| crystal | symmetry | theory | result |
|---|---|---|---|
| half-Heusler NbRuSb | F-43m | DFT-r2SCAN | Kurtz–Perry effective second-harmonic generation coefficient d_KP 71.3 pm/V; largest second-harmonic generation d coefficient for all-parallel polarisations 97.4 pm/V; refractive index 4.485; Miller's ratio 0.010 pm/V |
| C₃Sr₃Te | P-6m2 | DFT-r2SCAN | Kurtz–Perry effective second-harmonic generation coefficient d_KP 7.28 pm/V; largest second-harmonic generation d coefficient for all-parallel polarisations 10.5 pm/V; Miller's ratio 0.085 pm/V |
| Ag₃F₇Si | Cm | DFT-r2SCAN | Kurtz–Perry effective second-harmonic generation coefficient d_KP 2.49 pm/V; largest second-harmonic generation d coefficient for all-parallel polarisations 5.82 pm/V; Miller's ratio 0.405 pm/V |
| Ir₂NbSb₂Sc | Pmn2₁ | DFT-r2SCAN | Kurtz–Perry effective second-harmonic generation coefficient d_KP 33.0 pm/V; largest second-harmonic generation d coefficient for all-parallel polarisations 48.2 pm/V; Miller's ratio 0.010 pm/V |
| O₈Sn₃Zn₂ | P6₃mc | DFT-r2SCAN | Kurtz–Perry effective second-harmonic generation coefficient d_KP 0.98 pm/V; largest second-harmonic generation d coefficient for all-parallel polarisations 1.03 pm/V; Miller's ratio 0.036 pm/V |
| Al₃C₃Sc | P6₃/mmc | DFT-r2SCAN | Kurtz–Perry effective second-harmonic generation coefficient d_KP 0.00 pm/V; largest second-harmonic generation d coefficient for all-parallel polarisations 0.00 pm/V |
| HfZrS6 | Pm | DFT-r2SCAN | Kurtz–Perry effective second-harmonic generation coefficient d_KP 3.53 pm/V; largest second-harmonic generation d coefficient for all-parallel polarisations 8.61 pm/V; Miller's ratio 0.017 pm/V |
| tetragonal perovskite barium metatitanate | - | DFT-r2SCAN | Kurtz–Perry effective second-harmonic generation coefficient d_KP 12.6 pm/V; largest second-harmonic generation d coefficient for all-parallel polarisations 15.1 pm/V; Miller's ratio 0.143 pm/V |
| LiMo₂O₈Tl₃ | P6₃mc | DFT-r2SCAN | Kurtz–Perry effective second-harmonic generation coefficient d_KP 1.75 pm/V; largest second-harmonic generation d coefficient for all-parallel polarisations 2.06 pm/V; Miller's ratio 0.068 pm/V |
| chalcopyrite MgSnAs2 | I-42d | DFT-r2SCAN | Kurtz–Perry effective second-harmonic generation coefficient d_KP 91.7 pm/V; largest second-harmonic generation d coefficient for all-parallel polarisations 125 pm/V; Miller's ratio 0.141 pm/V |
| molybdenum sulfoselenide (MoSeS) | P-6m2 | DFT-r2SCAN | Kurtz–Perry effective second-harmonic generation coefficient d_KP 7.60 pm/V; largest second-harmonic generation d coefficient for all-parallel polarisations 11.0 pm/V; Miller's ratio 0.005 pm/V |
| wurtzite AlN | P63mc | DFT-r2SCAN | Kurtz–Perry effective second-harmonic generation coefficient d_KP 1.56 pm/V; largest second-harmonic generation d coefficient for all-parallel polarisations 3.64 pm/V; Miller's ratio 0.048 pm/V |
| O₁₃P₄Y₂ | C222₁ | DFT-r2SCAN | Kurtz–Perry effective second-harmonic generation coefficient d_KP 0.03 pm/V; largest second-harmonic generation d coefficient for all-parallel polarisations 0.05 pm/V; Miller's ratio 0.008 pm/V |
| Al₅C₃N | P6₃mc | DFT-r2SCAN | Kurtz–Perry effective second-harmonic generation coefficient d_KP 4.44 pm/V; largest second-harmonic generation d coefficient for all-parallel polarisations 5.03 pm/V; Miller's ratio 0.027 pm/V |
| GaNaO₄Si | P6₃ | DFT-r2SCAN | Kurtz–Perry effective second-harmonic generation coefficient d_KP 0.13 pm/V; largest second-harmonic generation d coefficient for all-parallel polarisations 0.27 pm/V; Miller's ratio 0.032 pm/V |
| monocalcium gallate (CaGa₂O₄) | Pna2₁ | DFT-r2SCAN | Kurtz–Perry effective second-harmonic generation coefficient d_KP 0.22 pm/V; largest second-harmonic generation d coefficient for all-parallel polarisations 0.44 pm/V; Miller's ratio 0.018 pm/V |
| AgCd₂InS₄ | I-42m | DFT-r2SCAN | Kurtz–Perry effective second-harmonic generation coefficient d_KP 11.0 pm/V; largest second-harmonic generation d coefficient for all-parallel polarisations 15.0 pm/V; Miller's ratio 0.089 pm/V |
| Li2ZnGeO4 | Pc | DFT-r2SCAN | Kurtz–Perry effective second-harmonic generation coefficient d_KP 0.59 pm/V; largest second-harmonic generation d coefficient for all-parallel polarisations 1.29 pm/V; Miller's ratio 0.064 pm/V |
| BaGa2O(BO3)2 | R32 | DFT-r2SCAN | Kurtz–Perry effective second-harmonic generation coefficient d_KP 1.38 pm/V; largest second-harmonic generation d coefficient for all-parallel polarisations 2.00 pm/V; Miller's ratio 0.362 pm/V |
| ordered Ba₀.₅Ca₀.₅TiO₃ | Amm2 | DFT-r2SCAN | Kurtz–Perry effective second-harmonic generation coefficient d_KP 12.3 pm/V; largest second-harmonic generation d coefficient for all-parallel polarisations 14.7 pm/V; Miller's ratio 0.220 pm/V |
| CuZn3InS5 | P1 | DFT-r2SCAN | Kurtz–Perry effective second-harmonic generation coefficient d_KP 5.34 pm/V; largest second-harmonic generation d coefficient for all-parallel polarisations 8.58 pm/V; Miller's ratio 0.037 pm/V |
| ordered ZnSn₀.₅Ge₀.₅P₂ | I-4 | DFT-r2SCAN | Kurtz–Perry effective second-harmonic generation coefficient d_KP 69.8 pm/V; largest second-harmonic generation d coefficient for all-parallel polarisations 95.3 pm/V; Miller's ratio 0.079 pm/V |
| Ba4Ti11O26 | P1 | DFT-r2SCAN | Kurtz–Perry effective second-harmonic generation coefficient d_KP 1.91 pm/V; largest second-harmonic generation d coefficient for all-parallel polarisations 3.32 pm/V; Miller's ratio 0.032 pm/V |
| Sr3CaSn4O12 | Pm | DFT-r2SCAN | Kurtz–Perry effective second-harmonic generation coefficient d_KP 0.36 pm/V; largest second-harmonic generation d coefficient for all-parallel polarisations 0.51 pm/V; Miller's ratio 0.014 pm/V |
| Al₉BO₁₉Si₂ | Cm | DFT-r2SCAN | Kurtz–Perry effective second-harmonic generation coefficient d_KP 0.14 pm/V; largest second-harmonic generation d coefficient for all-parallel polarisations 0.21 pm/V; Miller's ratio 0.030 pm/V |
| silver metasilicate (Ag₂SiO₃) | P2₁2₁2₁ | DFT-r2SCAN | Kurtz–Perry effective second-harmonic generation coefficient d_KP 0.21 pm/V; largest second-harmonic generation d coefficient for all-parallel polarisations 0.29 pm/V; Miller's ratio 0.006 pm/V |
| Zn3BeO4 | Pmn21 | DFT-r2SCAN | Kurtz–Perry effective second-harmonic generation coefficient d_KP 2.89 pm/V; largest second-harmonic generation d coefficient for all-parallel polarisations 5.55 pm/V; Miller's ratio 0.128 pm/V |
| ordered Mg₀.₇₅Zn₀.₂₅O | Cm | DFT-r2SCAN | Kurtz–Perry effective second-harmonic generation coefficient d_KP 1.57 pm/V; largest second-harmonic generation d coefficient for all-parallel polarisations 3.31 pm/V; Miller's ratio 0.171 pm/V |
| AgBiMo₂O₈ | I-4 | DFT-r2SCAN | Kurtz–Perry effective second-harmonic generation coefficient d_KP 6.93 pm/V; largest second-harmonic generation d coefficient for all-parallel polarisations 9.46 pm/V; Miller's ratio 0.075 pm/V |
| ordered Hg₀.₂₅Cd₀.₇₅Te | P-43m | DFT-r2SCAN | Kurtz–Perry effective second-harmonic generation coefficient d_KP 118 pm/V; largest second-harmonic generation d coefficient for all-parallel polarisations 161 pm/V; refractive index 2.961; Miller's ratio 0.251 pm/V |
| CdCu₂S₄Si | Pmn2₁ | DFT-r2SCAN | Kurtz–Perry effective second-harmonic generation coefficient d_KP 2.96 pm/V; largest second-harmonic generation d coefficient for all-parallel polarisations 6.72 pm/V; Miller's ratio 0.016 pm/V |
| N₈Si₆Sr | Imm2 | DFT-r2SCAN | Kurtz–Perry effective second-harmonic generation coefficient d_KP 1.75 pm/V; largest second-harmonic generation d coefficient for all-parallel polarisations 4.23 pm/V; Miller's ratio 0.049 pm/V |